Au3In4Bi3 (P3m1), Cu substituting for Au (next to 3 Au and 4 In), 1 in 9 by MACE-MPA-0 (machine-learned potential) => ΔE_sub 0.43 eV
PbK2O3 (#36), Bi_Pb, 1/6 substitution by r²SCAN+rVV10 => ΔE_sub 0.10 eV
Nb4C2SiGe (P-6m2), P substituting for C, 1 in 8 by MACE-MPA-0 (machine-learned potential) => ΔE_sub 0.63 eV
HfTaS2Se2 (C2/m), Br substituting for S, 1 in 12 by r²SCAN+D3(BJ) => ΔE_sub -0.15 eV
ZnGeO3 (Pnma), P substituting for Zn, 1 in 8 by DFT-r2SCAN => ΔE_sub 3.66 eV
Al6As5Sb (P-4m2), Be substituting for Al (site 3 of 3), 1 in 12 by MS-PBEl (remark: doubtful: it includes the strain energy of another functional's geometry) => ΔE_sub 0.90 eV
InAu5Sb2 (P21/m), Pb substituting for In, 1 in 4 by r²SCAN+SOC (remark: doubtful: it includes the strain energy of another functional's geometry) => ΔE_sub 0.21 eV
ZnIn2S2Se2 (P1), Cd substituting for Zn, 1 in 5 by PET-OMat-S (machine-learned potential) => ΔE_sub 0.24 eV
CsIO3 (#31), S_O (5-fold site), 1/18 substitution by optB88-vdW (remark: doubtful: it includes the strain energy of another functional's geometry) => ΔE_sub 1.98 eV
SnCdPb2Se4 (#10), Al_Cd, 1/4 substitution by DFT-HSE06 (remark: doubtful: it includes the strain energy of another functional's geometry) => ΔE_sub 0.25 eV
RhTa2C (#166), Nb_Ta, 1/14 substitution by r²SCAN+SOC (remark: doubtful: it includes the strain energy of another functional's geometry) => ΔE_sub 0.17 eV
MgBeSi2P4 (I-4), Pb substituting for Si (site 2 of 2), 1 in 10 by DFT-HSE06 (remark: doubtful: it includes the strain energy of another functional's geometry) => ΔE_sub 1.34 eV
CuSrF4 (#140), S_F, 1/16 substitution by r²SCAN+D3(BJ) => ΔE_sub 4.77 eV
MgSn2 (R32), Zn substituting for Mg, 1 in 8 by BEEF-vdW (remark: doubtful: it includes the strain energy of another functional's geometry) => ΔE_sub 0.37 eV
Al5W (#182), Lu_W, 1/8 substitution by DFT (LDA) (remark: doubtful: it includes the strain energy of another functional's geometry) => ΔE_sub 0.76 eV
Sc6Se2S3 (#12), P_S (site 2 of 2), 1/9 substitution by DFT-HSE06 => ΔE_sub 0.29 eV
Ga9Zn2Ca3 (#12), Ta_Ca (12-fold site), 1/6 substitution by SG4 (remark: doubtful: it includes the strain energy of another functional's geometry) => ΔE_sub 2.82 eV
Al5NiHf (#123), Ti_Hf, 1/4 substitution by r²SCAN-L (remark: doubtful: it includes the strain energy of another functional's geometry) => ΔE_sub 0.03 eV
Al3Y2Si2 (#12), Ta_Y, 1/8 substitution by mBEEF (remark: doubtful: it includes the strain energy of another functional's geometry) => ΔE_sub 2.26 eV
PtRh2Zr5 (#69), Fe_Rh, 1/8 substitution by DFT-HSE06 => ΔE_sub 2.87 eV
rock-salt CdS, Ti_Cd, 1/27 substitution by DFT-r2SCAN (remark: doubtful) => ΔE_sub -1.37 eV
Sn2Pt9Sb (#123), Al_Pt (site 2 of 4), 1/18 substitution by PET-OMat-S (machine-learned potential) => ΔE_sub -0.92 eV
antiperovskite ZnNi3C, Cu_Zn, 1/8 substitution by DFT-r2SCAN => ΔE_sub 0.79 eV
HfZnN2 (#156), Ge_N (6-fold site), 1/18 substitution by DFT (LDA) (remark: doubtful: it includes the strain energy of another functional's geometry) => ΔE_sub 5.38 eV